Computed values

Ga5Al3As7Sb (Pm, #6), neutral missing As atom (site 4 of 7), calculated in a cell of 32 atoms
functional: DFT-r2SCAN
average outward movement of the atoms coordinating the defect site: -0.113 Å
largest displacement of a host atom: 0.580 Å

TlCdCl3 (thallium cadmium chloride) (Imma, #74), Zn-on-Tl substitution, 1 out of 6
functional: r2SCAN+rVV10
calculated maximum gap around the Fermi energy: 2.672 eV
calculated HOMO-LUMO gap: 0.000 eV

WTe2 (tungsten ditelluride) (P-6m2, #187), free-standing 2D crystal, layer count 2
functional: DFT-HSE06
calculated min. direct gap: 1.446 eV
directionally averaged hole effective mass (harmonic mean): 0.358 m₀

Lu2Te3 (lutetium(III) telluride) (Fddd, #70), (001) face, 6.3 Å thick film
functional: DFT-r2SCAN
electron affinity: 3.59 eV